DFT results

Compound & Symmetry & Method & G0W0 onset of fast impact ionisation for electrons [eV] & one-shot GW band gap adopted for the impact-ionization rate calculation [eV] & G_0W_0 lifetime τ_e at E − E_CBM = 15 eV [fs] \\
\hline
MgTiF₆ & R-3, #148 & G0W0@r2SCAN & 12.8 & 9.40 & 6.97 \\